{"compound": "Sn3Ge5S3Te5", "space_group": "Pm", "system": "Sb substituting for Te (site 2 of 5), 10% Sb", "method": "hybrid DFT (HSE06)", "calculated energy separation between the highest filled and lowest empty states [eV]": 0.000}
{"compound": "VN", "space_group": "I41md", "system": "Pb substituting for V, 1 in 18", "method": "DFT (r2SCAN)", "total spin moment per cell [Bohr magnetons]": 0.969, "maximum local spin moment [Bohr magnetons]": 0.424}
{"compound": "(010) ScHf₂Zr₃N₆ surface", "space_group": "C2/m", "system": "4.8 Å thick film", "method": "r2SCAN+SOC", "DOS near E_F (about ±0.2 eV) [states/eV per atom]": 0.570}
{"compound": "(010) SrPtZn surface", "space_group": "Pnma", "system": "4.4 Å thick film", "method": "DFT (PBEsol)", "specific surface energy [J m-2]": 0.77}
{"compound": "Y₅Ge₃C", "space_group": "P6₃/mcm", "system": "zinc substituting for germanium (ZnGe), site fraction 1/12", "method": "DFT-LDA", "DOS near E_F (about ±0.4 eV) [states/eV per atom]": 0.528}
{"compound": "In₃GaS₄", "space_group": "Pm", "method": "hybrid DFT (HSE06)", "calculated largest gap near E_F [eV]": 2.696, "calculated energy separation between the highest filled and lowest empty states [eV]": 2.696}
{"compound": "perovskite KNiF₃", "experimental value": "ordered moment = 1.9 μB (perovskite, for Ni, neutron diffraction)", "method": "DFT (PBEsol)", "maximum local spin moment [Bohr magnetons]": 1.500}
{"compound": "BaCuSi", "space_group": "P213", "system": "neutral Si-on-Cu antisite, 24-atom cell", "method": "SCAN+rVV10", "DOS near E_F (about ±0.4 eV) [states/eV per atom]": 0.511}
{"compound": "(110) TaW₂Mo₄ surface", "space_group": "I4mm", "system": "11.1 Å thick film", "method": "hybrid DFT (HSE06)", "calculated band gap E_g [eV]": 0.00}
{"compound": "MgPd₇Sb₂As₂", "space_group": "C2/m", "system": "neutral boron interstitial (Bᵢ), 48 atoms per supercell", "method": "DFT (PBEsol)", "DOS near E_F (about ±0.4 eV) [states/eV per atom]": 0.409}
{"compound": "Mo₈CP₃", "space_group": "P422", "method": "DFT (r2SCAN)", "atomic volume [Å^3/atom]": 13.5}
{"compound": "Mg₂Hg₂ZnCd₃S₈", "space_group": "Pm", "method": "MACE-MPA-0 (machine-learned potential)", "atomic volume [Å^3/atom]": 24.9}
{"compound": "PdNi₇", "space_group": "Fm3̄m", "method": "hybrid DFT (HSE06)", "remark": "doubtful: the run may have ended in a false, metastable or unconverged electronic or spin state", "DOS near E_F (about ±0.4 eV) [states/eV per atom]": 0.351, "maximum local spin moment [Bohr magnetons]": 1.149}
{"compound": "Mg2Ir2Si", "space_group": "P4/mbm", "system": "neutral Si vacancy, 40-atom cell, from the pure elements", "method": "revTPSS", "remark": "doubtful: it includes the strain energy of another functional's geometry", "defect formation energy [eV]": 2.71}
{"compound": "wolframite-type ScTaO₄", "system": "silver substituting for scandium (AgSc), site fraction 1/4", "method": "HLE17", "total spin moment per cell [Bohr magnetons]": 2, "maximum local spin moment [Bohr magnetons]": 0.628}
{"compound": "Sr₃YPd₈", "space_group": "Cm", "system": "neutral palladium vacancy (VPd) (site 3 of 4), 36 atoms per supercell", "method": "EV93", "DOS near E_F (about ±0.4 eV) [states/eV per atom]": 0.484}
{"compound": "(010) Pd₃Au₂Al surface", "space_group": "Cmmm", "system": "6.2 Å thick film", "method": "PET-OMAD-S (machine-learned potential)", "specific surface energy [J m-2]": 1.63}
{"compound": "InGa4PN3Sb", "space_group": "Cm", "method": "WC", "remark": "doubtful: it includes the strain energy of another functional's geometry", "E_form [eV atom⁻¹]": -0.24}
{"compound": "Ti2NbSn", "space_group": "Ama2", "system": "(110) surface, 10.7 Å film", "method": "r2SCAN+D3(BJ)", "DOS near E_F (about ±0.2 eV) [states/eV per atom]": 1.212}
{"compound": "EuBi₂O₄Cl", "space_group": "P4/mmm", "system": "neutral bismuth on the europium site (BiEu), 32-atom supercell, referenced to the pure elements", "method": "hybrid DFT (HSE06)", "remark": "doubtful: it includes the strain energy of another functional's geometry", "defect formation energy [eV]": 5.48}
{"compound": "V₅Co₈", "space_group": "R3̄m", "method": "BEEF-vdW", "remark": "doubtful: it includes the strain energy of another functional's geometry", "E_form [eV atom⁻¹]": -0.04}
{"compound": "(100) CaZn₂Al₂ surface", "space_group": "I4/mmm", "system": "6.1 Å thick film", "method": "DFT (r2SCAN)", "WF [eV]": 3.84}
{"compound": "EuZn₂SiGe", "space_group": "Cmcm", "method": "DFT (PBEsol)", "total magnetic moment per atom [μB/atom]": 1.38}
{"compound": "Y4AuAl3", "space_group": "P4/mmm", "system": "neutral Y vacancy (14-fold site), 32-atom cell", "method": "hybrid DFT (HSE06)", "DOS near E_F (about ±0.4 eV) [states/eV per atom]": 0.411}